Computed values

DFT-LDA run on CsRb2MgBr5 [Immm] finished: mean electron mass = 0.35 m_e
DFT (r2SCAN) run on RbTlHfF6 [P312] finished: mean electron mass = 1.23 m_e
DFT (r2SCAN) run on NaBiS₂ [#160] finished: mean electron mass = 0.25 m_e
r2SCAN+D3(BJ)-ATM run on RbClF6 [R-3m] (remark: doubtful) finished: mean electron mass = 2.87 m_e